crystal  symmetry  method  result
Y(O₂)(OH)·3H₂O  P2₁/m  r2SCAN+rVV10  crystal density 2.55 g cm⁻³; E_compound − E_competing phases 94 meV atom⁻¹; E_coh per atom 4.13 eV/atom
AgCsHfSe₃  Cmcm  r2SCAN+rVV10  crystal density 6.63 g cm⁻³; E_compound − E_competing phases 46 meV atom⁻¹; E_coh per atom 4.35 eV/atom
MnO₇V₂  Pa-3  r2SCAN+U  crystal density 3.09 g cm⁻³; E_compound − E_competing phases 35 meV atom⁻¹
B₉C₂N₉  Pm  r²SCAN  crystal density 2.21 g cm⁻³; E_compound − E_competing phases 53 meV atom⁻¹; E_coh per atom 6.87 eV/atom